{"formula": "alpha-Zn3(PO4)2", "sg": "C2/c", "xc": "r2SCAN shifted to the HSE06 gap", "refractive index (589 nm, 28° from c)": 1.62, "refractive index at 589 nm for light polarized at 43° to a": 1.63, "RI at 589 nm (along b)": 1.64}
{"formula": "MnRh4Zn2Ge", "sg": "P4/mmm", "xc": "DFT (r2SCAN)", "plasma energy ħω_p [eV]": 3.94, "root mean square (RMS) electron velocity on the Fermi surface [×10⁵ m/s]": 4.38, "ρ0 × λ [×10⁻¹⁶ Ω m²]": 14.8, "lowest free-carrier plasma energy [eV]": 3.80, "plasma frequency along the direction where it is highest [eV]": 4.01, "ρ × λ (best axis) [×10⁻¹⁶ Ω m²]": 14.5}
{"formula": "C3H11IN2", "sg": "P2_1/c, #14", "xc": "r2SCAN+rVV10", "energy offset between the first and second valence bands [eV]": 0.00}
{"formula": "K2ThBr2Cl4", "sg": "I4/mmm, #139", "xc": "r2SCAN+rVV10", "average volume per atom [Å^3/atom]": 32.5}
{"formula": "Sr2BiNbO6", "sg": "P4mm", "xc": "DFT (r2SCAN)", "average volume per atom [Å^3/atom]": 16.3}
{"formula": "BaCdGeSe4", "sg": "Ama2", "xc": "r2SCAN+rVV10", "E_hull [meV atom⁻¹]": 0.0, "E_coh [eV per atom]": 3.73, "ρ_calc [g/cm^3]": 5.08, "measured": "BaCdGeSe4 (orthorhombic): density 5.051 g/cm³ (calculated from X-ray cell)"}
{"formula": "C12H28Cs2MgN12O22", "sg": "P-1, #2", "xc": "r2SCAN+rVV10", "a-axis hole mass mh,a [m_e]": 7.7}
{"formula": "YTi2", "sg": "Cmcm", "xc": "DFT (r2SCAN)", "d ln μ/d ln V of the magnetic moment μ": 3.62, "modulus of hydrostatic compression [GPa]": 62.7}